Calculated properties

## beta-TeO2 [Pbca, no. 61], Cu in an interstitial position
HSE06 hybrid DFT results
transition level above valence band (+2/+1): 1.44 eV
transition level below conduction band (+2/+1): 1.85 eV

## orthorhombic Ca5Sb2As2 [Cmce, no. 64], (100) slab, terminated by As over 2 Ca, from the bulk band edges
r2SCAN+rVV10 results
ionization potential: 4.51 eV